Simulation summary

Within HSE06, the complex formed by a tungsten atom occupying a hafnium lattice site and an aluminum atom occupying a zirconium lattice site (WHf–AlZr) in ordered Hf0.5Zr0.5O2 (space group Pc) (ordered alloy, ground-state structure in each charge state) (remark: not checked against measurements) is found to have a lowest principal value of the force dipole tensor at defect charge q = +1, Fermi level at the top of the valence band (positive when it dilates the crystal) of -20.3 eV, an intermediate principal component of the defect elastic dipole in charge state +1, Fermi energy at the valence-band maximum, positive for a defect that expands the host of -12.6 eV and an elastic dipole tensor, max. principal value (q = +1, EF at VBM, > 0 for expansion) of 1.2 eV.
Within DD-r2SCAN, Ge on Y's site next to Zr on Y's site in cubic Y2O3 (space group Ia-3) (in its lowest form at each charge) (remark: the supercell may bias an open shell's anisotropy; not checked against measurements) is found to have a lowest principal value of the force dipole tensor at defect charge q = -1, Fermi level at the top of the valence band (positive when it dilates the crystal) of -5.7 eV, an intermediate principal component of the defect elastic dipole in charge state -1, Fermi energy at the valence-band maximum, positive for a defect that expands the host of 3.3 eV and an elastic dipole tensor, max. principal value (q = -1, EF at VBM, > 0 for expansion) of 5.2 eV.
The complex formed by a silicon-on-hafnium antisite and a nitrogen atom occupying an oxygen lattice site (SiHf–NO) in hafnon (hafnium silicate) (lowest formation energy configuration for each q) was studied in DD-r2SCAN (remark: the supercell may bias an open shell's anisotropy; not checked against measurements), where its lowest eigenvalue of the elastic dipole tensor in charge state 0 (positive for lattice expansion) equals -24.1 eV, its intermediate principal elastic dipole component, charge 0 (sign convention: positive = expansive) equals -18.7 eV and its largest principal value of the elastic dipole tensor in charge state 0 (positive for lattice expansion) equals 2.2 eV.
Within r²SCAN, the complex formed by fluorine at an interstitial site and substitutional bismuth (F_i–Bi_Ge) in diamond-cubic germanium (lowest formation energy configuration for each q) is found to have a lowest eigenvalue of the elastic dipole tensor in charge state 0 (positive for lattice expansion) of 10.8 eV, an intermediate principal elastic dipole component, charge 0 (sign convention: positive = expansive) of 10.8 eV and a largest principal value of the elastic dipole tensor in charge state 0 (positive for lattice expansion) of 12.0 eV.
The complex formed by a sulfur atom occupying a nitrogen lattice site and a boron atom occupying a gallium lattice site (SN–BGa) in wurtzite gallium nitride (space group P63mc) (lowest formation energy configuration for each q) was studied in DD-r2SCAN (remark: not checked against measurements), where its lowest principal value of the force dipole tensor at defect charge q = +1, Fermi level at the top of the valence band (positive when it dilates the crystal) equals -3.6 eV, its intermediate principal component of the defect elastic dipole in charge state +1, Fermi energy at the valence-band maximum, positive for a defect that expands the host equals -1.6 eV and its elastic dipole tensor, max. principal value (q = +1, EF at VBM, > 0 for expansion) equals 5.9 eV.
Within HSE06, B on Si's site next to Mg on Si's site in α-quartz SiO2 (space group P3221) (in its lowest form at each charge) (remark: not checked against measurements) is found to have a lowest principal value of the force dipole tensor at defect charge q = -1, Fermi level at the top of the valence band (positive when it dilates the crystal) of -4.9 eV, an intermediate principal component of the defect elastic dipole in charge state -1, Fermi energy at the valence-band maximum, positive for a defect that expands the host of 5.4 eV and an elastic dipole tensor, max. principal value (q = -1, EF at VBM, > 0 for expansion) of 10.1 eV.
Within HSE06, the complex formed by a scandium atom occupying a silicon lattice site and an arsenic atom occupying a silicon lattice site (ScSi–AsSi) in 4H-silicon carbide (lowest formation energy configuration for each q) (remark: not checked against measurements) is found to have a lowest eigenvalue of the elastic dipole tensor in charge state 0 (positive for lattice expansion) of 12.4 eV, an intermediate principal elastic dipole component, charge 0 (sign convention: positive = expansive) of 19.0 eV and a largest principal value of the elastic dipole tensor in charge state 0 (positive for lattice expansion) of 19.0 eV.
Within DD-r2SCAN, a ruthenium atom occupying a gallium lattice site (RuGa) in zinc-blende gallium arsenide (space group F-43m) (lowest formation energy configuration for each q) (remark: the spin is unsure) is found to have a lowest principal value of the force dipole tensor at defect charge q = -1, Fermi level at the top of the valence band (positive when it dilates the crystal) of -5.0 eV, an intermediate principal component of the defect elastic dipole in charge state -1, Fermi energy at the valence-band maximum, positive for a defect that expands the host of 1.6 eV and an elastic dipole tensor, max. principal value (q = -1, EF at VBM, > 0 for expansion) of 1.6 eV.
The complex formed by a vacancy on the carbon sublattice and a nitrogen atom occupying a carbon lattice site (VC–NC) in rock-salt tantalum carbide (in the lowest-lying minimum on its diffusion path) was studied in RPBE (remark: a rival form or path lies close; not checked against measurements), where its algebraically smallest eigenvalue of Pij, the elastic dipole tensor (positive if the crystal expands) equals -4.4 eV, its median of the three elastic dipole tensor eigenvalues (positive when the crystal tends to expand) equals -4.2 eV and its P1 (elastic dipole principal values ordered P1 ≥ P2 ≥ P3, positive for dilatation of the crystal) equals -4.0 eV.
Substitutional zirconium (ZrC) in cubic diamond (carbon) (lowest formation energy configuration for each q) was studied in r²SCAN, where its lowest principal value of the force dipole tensor at defect charge q = +1, Fermi level at the top of the valence band (positive when it dilates the crystal) equals 26.3 eV, its intermediate principal component of the defect elastic dipole in charge state +1, Fermi energy at the valence-band maximum, positive for a defect that expands the host equals 48.6 eV and its elastic dipole tensor, max. principal value (q = +1, EF at VBM, > 0 for expansion) equals 62.2 eV.
A platinum atom occupying a gallium lattice site (PtGa) in CuAu-I ordered In0.5Ga0.5As (ordered alloy, ground-state structure in each charge state) was studied in r²SCAN (remark: not checked against measurements), where its lowest principal value of the force dipole tensor at defect charge q = -1, Fermi level at the top of the valence band (positive when it dilates the crystal) equals -6.0 eV, its intermediate principal component of the defect elastic dipole in charge state -1, Fermi energy at the valence-band maximum, positive for a defect that expands the host equals 1.2 eV and its elastic dipole tensor, max. principal value (q = -1, EF at VBM, > 0 for expansion) equals 1.2 eV.
The complex formed by hydrogen at an interstitial site and a tantalum atom occupying a hafnium lattice site (H_i–Ta_Hf) in orthorhombic hafnium oxide (space group Pca21) (lowest formation energy configuration for each q) was studied in HSE06 (remark: not checked against measurements), where its lowest eigenvalue of the elastic dipole tensor in charge state 0 (positive for lattice expansion) equals -4.4 eV, its intermediate principal elastic dipole component, charge 0 (sign convention: positive = expansive) equals -1.2 eV and its largest principal value of the elastic dipole tensor in charge state 0 (positive for lattice expansion) equals 0.9 eV.